First-principles data

1. amorphous Si3N4 with 4.3 NH2 and 4.3 NH per nm², trimethoxy(phenyl)silane adsorbed, 1.16 nm² cell: optB88-vdW//r²SCAN+rVV10 (remark: not checked against measurements; one patch of a glass that a learned potential made; the reference surface relaxed to a lower form; the slab has a lower form) energy change on adsorption of the intact molecule (negative if bound) -1.19 eV
2. a-SiO2 slab with 4.1 surface OH per nm², tetrakis(dimethylamido)hafnium adsorbed on a full inhibitor layer of butyl(dimethylamino)dimethylsilane (bound by SiMe2(nBu)(NMe2) + H* → SiC6H15* + C2H7N; 2.1 per nm²), 1.45 nm² of surface per supercell: ωB97M-V//r²SCAN+rVV10 (remark: not checked against measurements; one patch of a glass that a learned potential made; the slab has a lower form) energy change on adsorption of the intact molecule (negative if bound) -0.92 eV